First-principles data

| crystal | symmetry | system | method | remark | surface energy γ [J m-2] |
|---|---|---|---|---|---|
| (110) intermetallic WCr5 surface | C2/m, #12 | 11.0 Å thick | AM05 | doubtful: it includes the strain energy of another functional's geometry | 3.9 |
| Ni2AgSn | Ama2 | (100) surface, 8.8 Å film | r2SCAN+SOC | doubtful: it includes the strain energy of another functional's geometry | 1.0 |
| (010) Mg3SeTe2 surface | Cc, #9 | 20.0 Å thick | LAK | doubtful: it includes the strain energy of another functional's geometry | 0.5 |
| (11-20) intermetallic Co5NiCu surface | R3m, #160 | 6.1 Å thick | PBEsol | - | 2.7 |
| (001) intermetallic Ag4Al7 surface | C2/m, #12 | 13.1 Å thick | LDA | doubtful: it includes the strain energy of another functional's geometry | 1.2 |
| (10-11) intermetallic RhPd surface | P-3m1, #164 | 9.1 Å thick | r2SCAN+SOC | doubtful: it includes the strain energy of another functional's geometry | 2.1 |
| BeZnTe2 (beryllium zinc telluride) | P3m1, #156 | (11-20) face, 8.2 Å thick | r2SCAN | - | 0.3 |
| (110) intermetallic NbPt2 surface | I4/mmm, #139 | 4.8 Å thick | vdW-DF-cx | doubtful: it includes the strain energy of another functional's geometry | 2.2 |